Sc2LuAlO6 [P-6m2, #187] (at 1.5 GPa) was studied in WC, where its calculated band gap equals 3.48 eV.

Within DFT (PBE), Cr4MoGe3 [I4/mcm, #140] is found to have a volume of 13.9 Å³/atom.

GaAlNP [P3m1] was studied in PET-OMAD-S (machine-learned potential), where its volume equals 15.4 Å³/atom.

Within DFT (PBE), Ta3Nb3Ru2C4 [P-3m1, #164] (+1% uniaxial strain parallel to [1-100]) is found to have a volume of 13.2 Å³/atom.

Within DFT-LDA, rock-salt lithium chloride ((001) biaxial strain, ε∥ = +2%, ε⊥ = 0) is found to have a mean electronic relative permittivity of 3.047, a long-wavelength refractive index (mean over directions) of 1.746 and a birefringence (extraordinary less ordinary index) of -0.004. Experiment gives unstrained LiCl (NaCl structure, Fm-3m) an electronic permittivity of 2.75 (290 K). Experiment gives unstrained LiCl (NaCl type, Fm-3m) a refractive index of 1.662 (at 589 nm, 291 K).

Within DFT (PBE), Cs2AgSbI6 (caesium silver antimony iodide) [P4/mmm, #123] (at 6 GPa) is found to have a lattice constant a of 5.715 Å, a lattice constant c of 11.21 Å, a density of 5.700 g/cm³, a mean distance to the nearest neighbour of 3.030 Å, a shortest distance from Sb to its first shell of neighbours of 2.851 Å and a longest distance from Sb to its first shell of neighbours of 2.857 Å.

Within r2SCAN+D3(BJ), SnGeSe4 [P-3m1, #164] ((0001) biaxial strain, ε∥ = +2%, ε⊥ = 0) is found to have a calculated smallest direct gap of 0.745 eV.

Within hybrid DFT (HSE06), SrAl2HfO6 [R32, #155] (constrained to the BaAl2HfO6 lattice) is found to have a calculated band gap of 5.01 eV.

Re2N3F3 [C2, #5] (-0.75% uniaxial strain parallel to [001]) was studied in DFT (PBEsol) (remark: doubtful), where its density of states within about 0.2 eV of the Fermi level equals 0.123 states/eV per atom.

LaScO3 (lanthanum scandium oxide) [P3m1, #156] was studied in DFT-LDA, where its hole mass (harmonic mean over directions) equals 2.047 m_e.

Within DFT-LDA, SnGe [F-43m, #216] is found to have a density of 5.718 g/cm³, a mean distance to the nearest neighbour of 2.623 Å, a lattice constant a of 6.058 Å and a mean distance from the Sn site to its 4 nearest neighbours of 2.623 Å.

MgCdZnSe3 [P3m1, #156] was studied in MACE-MPA-0 (machine-learned potential), where its elastic constant C44 equals 29.64 GPa, its Poisson's ratio (Hill average) equals 0.315, its longitudinal speed of sound in a polycrystal equals 4.173 km/s, its transverse speed of sound in a polycrystal equals 2.167 km/s and its elastic Debye temperature equals 260.6 K.